Mn2Fe3F13 (manganese iron fluoride) (Cmmm, No. 65) / r2SCAN+U / shear modulus: 36 GPa / Young's modulus: 95 GPa